Calculated properties

1. hydrogen interstitial defect in a-In-Nb-O, In/Nb = 5/1: DD-PBE0 (remark: a learned potential made the glass; not checked against measurements) standard deviation over sites of the lowest single-hop barrier (charge +1, the proton moves to another O) 0.27 eV
2. hydrogen interstitial defect in a-Sn-Zn-O, Sn/Zn = 1/1: DFT-HSE06 (remark: a learned potential made the glass; not checked against measurements) standard deviation over sites of the lowest single-hop barrier (charge +1, the proton moves to another O) 0.23 eV